Simulation summary

According to DD-PBE0 on HSE06 geometries, interstitial Mn in diamond cubic Si (space group Fd-3m) (charge 0, spin 3/2, about C3v symmetry, nucleus: Si with 4 Si at 2.34 to 2.40 Å and 1 Mn at 2.78 Å, 2.78 Å from the atom with the most spin, mean of 3 alike) has a Voronoi spin population of the atom of -0.028 electrons.